Ge (Fd-3m), in tension along [110], other stresses relaxed
functional: r2SCAN
strain energy (at 1% tensile strain): 1.0 meV/atom
strain energy (at 2.5% tensile strain): 5.9 meV/atom
strain energy (at 5% tensile strain): 21.9 meV/atom
strain energy (at 7.5% tensile strain): 46.4 meV/atom
strain energy (at 10% tensile strain): 77.6 meV/atom
strain energy (at 12.5% tensile strain): 113.5 meV/atom

MoOCl₄* dissociation to MoOCl₃* + Cl* on Cl/Mo(110) with an initial coverage of 8.0 Cl atoms/nm², 1.12 nm² of surface per periodic cell
functional: harmonic transition-state theory on rev-vdW-DF2
remark: this method missed its lab check on clean surfaces' barriers; the layer rearranges into a higher form than its reference, and a lower one may exist; any barrier to entering the layer is left out; only an estimate, as no saddle converged; may be too fast, as any rise to the separated fragments isn't counted
log10 of the reaction probability per collision from the gas (300 °C, if the layer doesn't block it): 0.0

clean Rh(111), C atom (bonded to H and 2 C, and to Rh of the surface; one of 6 alike) of intact adsorbed benzene, coverage 1.01 × 10¹⁴ cm⁻²
functional: r2SCAN on r2SCAN+rVV10 geometries
Bader charge of C (ground state): -0.10 e
Bader charge of C (with the core hole, counting its charge): -1.18 e
adsorbate's gain of Bader electrons with the core hole (which overstates the charge transfer): 0.84

diamond cubic Si (Fd-3m), Zn on Si's site, charge 0, spin 1, about C3v symmetry, nucleus: Si with 4 Si at 2.35 to 2.36 Å, 6.01 Å from the atom with the most spin, mean of 3 alike
functional: r2SCAN on HSE06 geometries
remark: the ground state is unsure; sensitive to the k-mesh
net spin on the atom (in its Voronoi cell): 0.022 electrons

amorphous In-Ga-Zn-O (In:Ga:Zn = 5:1:3), O atom (neighbours In at 2.07 Å (which has 5 O), In at 2.12 Å (6 O), In at 2.23 Å (5 O), In at 2.28 Å (5 O); 2.43 Å from the defect) at an O vacancy (charge +2; the missing O was bonded to 3 In; nearest metals In at 2.1 Å, In at 2.4 Å, In at 2.5 Å, Ga at 3.1 Å and Zn at 3.5 Å)
functional: LAK ΔSCF on r2SCAN geometries
remark: not checked against measurements; a learned potential made the glass; without the cell's charged background, about 0.2 eV higher per unit of positive charge
core-level O 1s binding-energy shift (relative to its element's mean in the defect-free film): 0.28 eV

SrAu2In2 (Pnma), r2SCAN structure, axes b < a < c
functional: PBEsol + Boltzmann transport with a constant relaxation time
remark: the same calculation in r2SCAN missed its lab check on Hall coefficients for a constant mean free path
ordinary weak-field Hall coefficient at 295 K (negative if electron-like) (field along a): 1.75 ×10⁻¹⁰ m³/C
ordinary weak-field Hall coefficient at 295 K (negative if electron-like) (field along b): 4.34 ×10⁻¹⁰ m³/C
ordinary weak-field Hall coefficient at 295 K (negative if electron-like) (field along c): 3.21 ×10⁻¹⁰ m³/C
ordinary weak-field Hall coefficient at 295 K (negative if electron-like) (averaged over directions): 3.10 ×10⁻¹⁰ m³/C

reaction Ni(cyclo[CCHCHCHCH])(Cp)* → Ni(Cp)* + cyclo[CCHCHCHCH]* on Si-terminated NiSi2(111)
functional: r2SCAN+rVV10//rev-vdW-DF2
remark: the same calculation in rev-vdW-DF2 missed its lab check
activation barrier from the adsorbed reactant: 0.24 eV

CCO(a) → CO(a) + C(a) on the tungsten (110) surface
functional: RPBE//rev-vdW-DF2
activation barrier from the adsorbed reactant: 0.62 eV

Sr3Tl5 (Cmcm), r2SCAN structure, axes b < a < c
functional: HSE06
ballistic conductance per area (across the (111) plane): 0.250 ×10¹⁵ S/m²

fluorinated wurtzite ZnO(10-10), with 11.9 F per nm², reaction Zn* + 2 F* + H2O(g) → Zn vacancy + ZnF(OH)(g) + HF(g) at a top Zn atom (originally bonded to 4 F and 1 O), 1.34 nm² cell
functional: HSE06-D3(BJ)//r2SCAN+rVV10
remark: r2SCAN+rVV10 missed its lab check on which materials etch; the surface is metastable, as it has a lower form
overall reaction energy per atom removed: 2.87 eV

gaseous ethylbenzene (PhEt), C atom (bonded to 3 H and C), one molecule in free space
functional: PBEsol ΔSCF on r2SCAN+rVV10 geometries
core-level C 1s binding energy (from the vacuum level, calibrated to one measured line): 290.48 eV
core-level C 1s binding-energy shift (relative to C bonded to 4 H in gaseous CH4): -0.36 eV

gaseous CH3CHCH2CH3
functional: ωB97M-V//ωB97X-D3(BJ)
remark: not checked against measurements
adiabatic ionization energy: 7.09 eV

(0001) surface of β-Si₃N₄ covered with NH₂ (6.0 nm⁻²) and NH (6.0 nm⁻²), reaction N-SiH3* + N → N-SiH2* + NH (hydrogen abstraction by a radical; following N-H* + SiH3(NiPr2) → N-SiH3* + HNiPr2; the grafted Si is bonded to one NH of the surface), calculated in a cell of 1.50 square nanometers
functional: HSE06-D3(BJ)//r2SCAN+rVV10
remark: not checked against measurements
reaction energy (from the separated reactants to the separated products): 0.19 eV
reaction energy (from the separated reactants to the adsorbed products, before desorption): -0.01 eV
desorption energy of the gaseous product: 0.21 eV

electron-attachment-induced fragmentation of vapor-phase LaCl₂I into LaCl₂⁻ and neutral I
functional: PBE0-D3(BJ)//ωB97X-D3(BJ)
remark: not checked against measurements; includes a large, rough spin-orbit shift
thermochemical threshold energy at 0 K: 2.72 eV

Si(001)/Si₄O₅N₂ interface, Si dangling bond (backed by three Si, a model of the Pb1 centre) near the interface, 1.0 Å into the Si from interface 2, total charge 0, reaction: Si• + NH3 → Si-NH2 + H
functional: HSE06
remark: one path at one site in one model; the bonds that change differ from those named; the released atom ends up bonded, not free; not checked against measurements
energy of the final state relative to the neutral dangling bond alone and NH3 in the gas: 0.72 eV

the reaction CHCCHO* → CHCCH* + O* on Cu(111)
functional: optB88-vdW//rev-vdW-DF2
remark: not checked against measurements
reaction energy (each species adsorbed separately): 0.72 eV

Ni/Si-terminated NiSi(010) with one Si atom 3.3 Å below the surface replaced by O, cell edges b₀ < a₀ < c₀, O sits off the site in the optimized structure
functional: r2SCAN+rVV10 on rescaled rev-vdW-DF2 geometries
remark: the same calculation in rev-vdW-DF2 missed its lab check on pure metals
substitution energy (O taken from gaseous H2O minus H2, Si returned to solid Si): 3.04 eV
segregation energy (from the like site 5.0 Å deep, negative if this site is favored): -0.13 eV

V₂C (#60)
functional: optB88-vdW//rev-vdW-DF2
remark: not checked against measurements
harmonic enthalpy of formation at 298 K: -0.523 eV/atom

O vacancy near the (11-20)-oriented 4H-SiC/SiO₂ interface, 4.9 Å into the amorphous SiO2 from interface 1, at a site bonded to 2 Si, Fermi level at the VBM of 4H-SiC, against O2 molecules
functional: r2SCAN
remark: one site in one model; not converged with the cell's size; not checked against measurements
formation energy (charge +2): 3.60 eV

α-cristobalite SiO2(101) with 4.9 single silanols per nm², etch step (*O)3Si(CH3) + O(g) → (*O)3Si(CH2•) + OH(g) (O• taking H), 1.63 nm² cell
functional: transition-state theory on HSE06-D3(BJ)//r2SCAN+rVV10
remark: this method missed its lab check on barriers; semilocal DFT tends to lower or remove radicals' barriers
log10 of the rate of crossing the barrier in s⁻¹ (from the gas at 1 Torr, per free site, 25 °C): 4.8
log10 of the rate of crossing the barrier in s⁻¹ (from the gas at 1 Torr, per free site, 250 °C): 4.5
log10 of the rate of crossing the barrier in s⁻¹ (from the gas at 1 Torr, per free site, 600 °C): 4.4
log10 of the rate constant of crossing the barrier in s⁻¹ (from the adsorbed state, 25 °C): 10.5
log10 of the rate constant of crossing the barrier in s⁻¹ (from the adsorbed state, 250 °C): 11.3

gas-phase reaction GeMe3(OMe) → GeHMe3 + HCHO
functional: transition-state theory on r2SCAN-D4//PBE0-D3(BJ)
remark: not checked against measurements
log10 of the high-pressure rate constant in s⁻¹ (200 °C): -15.2
log10 of the high-pressure rate constant in s⁻¹ (300 °C): -10.3
log10 of the high-pressure rate constant in s⁻¹ (400 °C): -6.8

the gas-phase dissociative electron attachment e⁻ + BMe(OMe) → BMe + OCH3⁻
functional: ωB97M-V//ωB97X-D3(BJ)
remark: not checked against measurements
thermochemical threshold energy at 0 K: 3.07 eV

interstitial O in the subsurface of Al/Rh-terminated RhAl(110), least tightly bound of 4 adsorbed O per cell (5.3 per nm²), incorporated at its most favorable site up to 2.15 Å into the slab, with the others kept on the surface
functional: r2SCAN+rVV10 on rescaled rev-vdW-DF2 geometries
remark: the same calculation in rev-vdW-DF2 missed its lab check on pure metals
energy relative to O on the surface: 2.28 eV

the intermediate in the aqueous cleavage of the B-F bond of [B(OH)F2-F]⁻ by water, 3 further explicit waters, in pure water, dissociative path; at this point: with the bond broken and nothing in its place
functional: B3LYP-D4/C-PCM
B-F distance (bond to the leaving group): 3.291 Å